Computed values

Calculations on the (11-20) surface of 2H-CuInO2 (space group P63/mmc) (8.3 Å film) with PBEsol yield an average nearest-neighbor distance of 1.892 angstrom, a distance between the top and bottom atomic planes of the slab of 6.590 angstrom and a shortest interatomic distance of 1.807 angstrom.